Simulation summary

r2SCAN+rVV10 run on vacuum-separated ZrO2 (011) slab containing 8 cation planes and constructed from the non-centrosymmetric orthorhombic structure (space group Pca2_1), c as polar axis, positive polar surface decorated with F⁻ and negative one with H⁺, areal density 1 per 38 Å² each (remark: not checked against measurements) finished: average nearest-neighbour bond length in cation plane 1 starting from the polarisation's positive face = 2.084 Å, average nearest-neighbour bond length in cation plane 2 starting from the polarisation's positive face = 2.142 Å, average nearest-neighbour bond length in cation plane 3 starting from the polarisation's positive face = 2.151 Å, average nearest-neighbour bond length in cation plane 4 starting from the polarisation's positive face = 2.148 Å, average nearest-neighbour bond length in cation plane 5 starting from the polarisation's positive face = 2.147 Å, average nearest-neighbour bond length in cation plane 6 starting from the polarisation's positive face = 2.145 Å
r2SCAN+rVV10 run on a free-standing (110) film of 4 cation layers cut from monoclinic (P21/c) HfO2, bare (remark: not checked against measurements) finished: bond length averaged over cation layer 1 as counted from each of the two surfaces = 2.063 Å, bond length averaged over cation layer 2 as counted from each of the two surfaces = 2.111 Å
r2SCAN+rVV10 run on vacuum-separated Hf0.5Zr0.5O2 (001) slab containing 6 cation planes and constructed from the non-centrosymmetric orthorhombic structure (space group Pca2_1), polar axis along c, alternating Hf/Zr layers, substitution of 2 Cl for one O, 1 per face per 26 Å² cell, face polarity labels taken from the as-cut slab (remark: not checked against measurements; the film left that phase as it relaxed, and what it became depends on the search) finished: average nearest-neighbour bond length in cation plane 1 starting from the polarisation's positive face = 2.166 Å, average nearest-neighbour bond length in cation plane 2 starting from the polarisation's positive face = 2.116 Å, average nearest-neighbour bond length in cation plane 3 starting from the polarisation's positive face = 2.119 Å, average nearest-neighbour bond length in cation plane 4 starting from the polarisation's positive face = 2.118 Å, average nearest-neighbour bond length in cation plane 5 starting from the polarisation's positive face = 2.118 Å, average nearest-neighbour bond length in cation plane 6 starting from the polarisation's positive face = 2.208 Å